Calculated properties

## Ni3AgCu2Sn2 in P-4m2
v2-sregTM results
density of states within about 0.4 eV of the Fermi level: 0.513 states/eV per atom

## WMoPtAl9 in P312
r2SCAN+rVV10 results
density of states within about 0.4 eV of the Fermi level: 0.443 states/eV per atom

## SnPt3SSe7 in P3m1
r2SCAN+D3(BJ) results
density of states within about 0.4 eV of the Fermi level: 0.121 states/eV per atom

## Li3SrNb4O12 in Im-3, neutral vacancy on the O sublattice, 40-atom cell
PBEsol results
density of states within about 0.4 eV of the Fermi level: 0.218 states/eV per atom

## CaAuAl4Ge2 in R-3m, neutral Ge-on-Au antisite, 32-atom cell
TASK results
density of states within about 0.4 eV of the Fermi level: 0.083 states/eV per atom

## Ba2SrRuO5 in Immm
PBEsol results
density of states within about 0.4 eV of the Fermi level: 0.384 states/eV per atom
spin polarisation near the Fermi level: -11.34 %
largest spin moment on one atom: 0.337 μB

## Ti12In3Sn in Pmmm
SG4 results
density of states within about 0.4 eV of the Fermi level: 1.474 states/eV per atom

## Zr4RuPd in P4/mmm
optB88-vdW results
density of states within about 0.4 eV of the Fermi level: 0.807 states/eV per atom

## Ta3NiS6 in P6322, neutral Ni-on-Ta antisite (site 2 of 2), 40-atom cell
PBEsol results
density of states within about 0.4 eV of the Fermi level: 0.520 states/eV per atom
spin polarisation near the Fermi level: 0.00 %
net spin moment of the cell: 3.23 μB
largest spin moment on one atom: 0.728 μB

## Sr2AgGe2 in C2/m, neutral Ag vacancy, 30-atom cell
WC results
density of states within about 0.4 eV of the Fermi level: 0.439 states/eV per atom

## FeCoAl2 in P4/mmm, Hg replacing Al, under +2.25% of biaxial strain in the (001) plane, 12.5% Hg
PBEsol results
density of states within about 0.4 eV of the Fermi level: 0.852 states/eV per atom
spin polarisation near the Fermi level: -41.22 %
net spin moment of the cell: 3.027 μB
largest spin moment on one atom: 0.792 μB

## Sr2Pt5Ag5 in Pmmm, Cu replacing Ag (12-fold site), 1 in 10
PBEsol results
density of states within about 0.4 eV of the Fermi level: 0.404 states/eV per atom

## YHfNi2Al4 in Amm2
LDA results
density of states within about 0.4 eV of the Fermi level: 0.368 states/eV per atom

## Y8GeSe3S3 in R-3m, neutral vacancy on the S sublattice, 30-atom cell
HSE06 results
density of states within about 0.4 eV of the Fermi level: 0.397 states/eV per atom

## Al2NP in P-4m2, neutral P interstitial, 32-atom cell
HISS results
remark: doubtful: the average over energy may be far from the value at the Fermi level itself, and can even change the other way
density of states within about 0.4 eV of the Fermi level: 0.096 states/eV per atom

## Ba2Sr3In5Sn in P-6m2, neutral vacancy on the Sr sublattice (5-fold site), 33-atom cell
PBEsol results
density of states within about 0.4 eV of the Fermi level: 0.530 states/eV per atom

## MgHf2C in P63/mmc, neutral vacancy on the Hf sublattice, 32-atom cell
r2SCAN+rVV10 results
density of states within about 0.4 eV of the Fermi level: 0.603 states/eV per atom

## TiMo3Si2C6 in P3m1, N replacing C (site 5 of 6), 1 in 24
LDA results
remark: doubtful: the cells may differ in a second way, such as a distortion that only some of them made, so their differences needn't come from the stated change
density of states within about 0.4 eV of the Fermi level: 0.422 states/eV per atom

## Sc5SiS5 in C2/m
LDA results
density of states within about 0.4 eV of the Fermi level: 0.228 states/eV per atom

## PdNiTe in Pnma
PBEsol results
density of states within about 0.4 eV of the Fermi level: 0.498 states/eV per atom

## A15 Mo3Pt, Fe replacing Pt, 1 in 8
HSE12s results
remark: doubtful: the cell isn't fully relaxed
density of states within about 0.4 eV of the Fermi level: 0.770 states/eV per atom
spin polarisation near the Fermi level: 0.06 %
net spin moment of the cell: 3.762 μB
largest spin moment on one atom: 3.586 μB

## TaRhNi4 in F-43m, neutral vacancy on the Ta sublattice, 24-atom cell
LDA results
density of states within about 0.4 eV of the Fermi level: 1.455 states/eV per atom
net spin moment of the cell: 0.001 μB
largest spin moment on one atom: 0.000 μB

## Ti4AuAsN2 in P-6m2, P substituting for As, 1 in 4
HSE06 results
density of states within about 0.4 eV of the Fermi level: 0.322 states/eV per atom

## B20 PtAl, Cr replacing Pt, 1 in 32
r2SCAN+rVV10 results
density of states within about 0.4 eV of the Fermi level: 0.165 states/eV per atom
spin polarisation near the Fermi level: 1.19 %
net spin moment of the cell: 4.703 μB
largest spin moment on one atom: 3.644 μB

## Pt4AuSn in P21/m, Ag replacing Pt (next to 1 Au, 10 Pt and 1 Sn), 1 in 16
LDA results
density of states within about 0.4 eV of the Fermi level: 0.512 states/eV per atom

## Ca2Ag6Zn in P-3m1
OFR2 results
density of states within about 0.4 eV of the Fermi level: 0.365 states/eV per atom

## Mg2LaPt2 in I4/mmm, Au replacing Pt, 1 in 10
HSE06 results
density of states within about 0.4 eV of the Fermi level: 0.402 states/eV per atom

## LaNiGe in P63/mmc, neutral vacancy on the Ni sublattice, 24-atom cell
OFR2 results
density of states within about 0.4 eV of the Fermi level: 0.900 states/eV per atom

## Zr3Sc3Sn2 in Fmmm
BLYP results
density of states within about 0.4 eV of the Fermi level: 1.322 states/eV per atom
energy of mixing from Sc3Sn and Zr3Sn in the Pm-3m structure: -4.204 meV/atom

## ordered Ta0.4Nb0.6Ru in P2/m
r2SCAN+SOC results
density of states within about 0.4 eV of the Fermi level: 0.559 states/eV per atom

## TaW5Mo6 in Immm
r2SCAN+SOC results
density of states within about 0.4 eV of the Fermi level: 0.446 states/eV per atom

## Cr3Rh5 in Amm2
PBEsol results
remark: doubtful
density of states within about 0.4 eV of the Fermi level: 0.954 states/eV per atom
shear modulus (Hill average): 154.5 GPa
Young's modulus (Hill average): 388.1 GPa
largest spin moment on one atom: 0.994 μB
Poisson's ratio (Hill average): 0.256
longitudinal speed of sound in a polycrystal: 6.554 km/s